{"compound": "SrIr2As2", "space_group": "I4/mmm", "method": "r2SCAN meta-GGA", "remark": "has imaginary modes; without LO-TO splitting", "highest phonon wavenumber at q = 0 (without LO–TO splitting) [1/cm]": 265}